At the r²SCAN on HSE06 geometries level, Hf-site In in HfO2 (hafnium dioxide) (Pca21, orthorhombic) (charge -2, spin 1/2, about C1 symmetry, nucleus: O with 2 Hf at 1.97 to 2.06 Å and 1 In at 2.29 Å, 2.29 Å from the atom with the most spin) (remark: this charge is never the stable one; the electron may be partly the host's own; in a test radical the isotropic part was over 25% off the all-electron value) shows an isotropic ¹⁷O HFCC of -53.8 MHz and a uniaxial hyperfine constant b of the oxygen-17 nucleus (A∥ = a + 2b) of -5.04 MHz.
At the r²SCAN+rVV10 level, wurtzite Zn0.67Mg0.33O:Ga with 4.17% cation-site substitution and 2.08% of cation sites vacant for charge compensation (fully relaxed, single Zn29Mg16Ga2O48 SQS) shows a volume per cation of 23.40 Å³, an axial ratio of 1.588 and a mean internal coordinate u of 0.3861.
At the ωB97M-V/SMD//B3LYP-D4 level, the second intermediate in the aqueous cleavage of the Si-Si bond of SiF3-SiH3 (a cluster model of silicon) by water (helped by NH3) (3 further explicit waters, etchant at 1 mol/L, associative path; at this point: with the bond broken and a new group on the center) shows an intrinsic atomic orbital (IAO) charge on the Si center of 2.11 e, an IAO atomic charge on the departing Si atom of -0.29 e and a new-bond Si–O Wiberg index of 0.87.
According to ωB97M-V//r²SCAN+rVV10, the reaction H* + H* → H2(g) (recombinative desorption) at two bonded surface atoms (Ga-H and As-H) on otherwise clean GaAs(110), strained by +3.0% in its plane (1.44 nm² cell) (remark: r2SCAN+rVV10 missed its lab check on barriers; a higher saddle may lie on the way) has an activation energy of 1.67 eV and an Eb,rev referenced to the adsorbed products of 1.51 eV.